According to DFT-PBEsol, the band of the O-H stretch of OH bonded to Hf and Si (one mode per cell) at the reacting site after the step O-HfCl(OH)2* + H2O → O-Hf(OH)3* + HCl (earlier: HfCl4 binds at O-H and loses Cl as HCl, then H2O replaces the grafted group's Cl with OH, releasing HCl (twice)) on α-cristobalite SiO₂(101) surface with 4.9 single silanol groups per nm² (1.6 nm² cell) (remark: such values missed their lab check in r2SCAN+rVV10; the product may have lower forms) has a harmonic frequency ω of 3540 cm^-1.